face-centered cubic Ru, (111) face, 10.9 Å thin film
functional: PBEsol
E_vac − EF: 5.09 eV
experiment: Ru (hexagonal close packed, P63/mmc): work function 4.71 eV